Calculated properties

orthorhombic Cu$_2$GeS$_3$ (copper germanium sulfide) in No. 44
functional: optPBE-vdW
N(E) within ~0.4 eV of E$_F$: 0.186 states/eV per atom

orthorhombic Ru$_2$HfSc in No. 71
functional: HSE06
N(E) within ~0.4 eV of E$_F$: 0.373 states/eV per atom

monoclinic Ti$_6$Zr$_3$CN$_2$ in No. 12, +2.4% biaxial strain in the (001) plane
functional: TM
N(E) within ~0.4 eV of E$_F$: 0.727 states/eV per atom
E$_{strained}$ − E$_{unstrained}$: 14.51 meV per atom
mean biaxial stress (tension positive): 6.368 GPa

orthorhombic OsLaSi$_3$ in No. 42
functional: PBEsol
N(E) within ~0.4 eV of E$_F$: 0.361 states/eV per atom
highest Gamma-point phonon wavenumber of the calculated cell: 431.4 cm⁻¹

AlB2-type scandium diboride in No. 191
functional: r2SCAN
N(E) within ~0.4 eV of E$_F$: 0.273 states/eV per atom
orientationally averaged unscreened plasma frequency: 5.569 eV
in-plane Drude plasma frequency: 5.697 eV
unscreened plasma frequency along c: 5.303 eV
directionally averaged resistivity–mean free path product: 10.63 10⁻¹⁶ Ω m²
ρ$_{0λ}$ within the basal plane: 9.987 10⁻¹⁶ Ω m²

trigonal ZrMo$_3$Se$_8$ in No. 164, on the lattice of Hf3ZrSe8
functional: r2SCAN+rVV10
N(E) within ~0.4 eV of E$_F$: 0.503 states/eV per atom
spin polarization near the Fermi level: 90.39 %
highest spin magnetic moment among all atomic sites: 1.936 Bohr magnetons

orthorhombic Rh$_2$Ti$_2$La in No. 69
functional: HSE06
N(E) within ~0.4 eV of E$_F$: 0.729 states/eV per atom

tetragonal Pd$_4$NiCoFe$_2$P$_4$ in No. 121, +4.5% shear strain between [100] and [001]
functional: mTASK
N(E) within ~0.4 eV of E$_F$: 0.320 states/eV per atom